{"formula": "Cu(111) (bare) against a-Si₃N₄ terminated by NH₂ at 4.3 per nm² and NH at 4.3 per nm²", "case": "initial uptake of bis(acetylacetonato)dioxomolybdenum with no inhibitor, 10 Pa precursor partial pressure", "xc": "transition-state theory on optB88-vdW//r2SCAN+rVV10 (no better than guessing on published processes)", "remark": "r2SCAN+rVV10 missed its lab check on sticking probabilities; first steps on ideal surfaces, not a film's selectivity; one patch of a glass that a learned potential made; the slab has a lower form; this approach missed its lab check on selectivity; uptake on Cu(111) may be too high; uptake on Si3N4 may be too low", "log10 of the uptake rate on Cu(111) over that on Si3N4 (150 °C)": -0.3, "log10 of the uptake rate on Cu(111) over that on Si3N4 (250 °C)": -0.9, "log10 of the uptake rate on Cu(111) over that on Si3N4 (350 °C)": -0.9}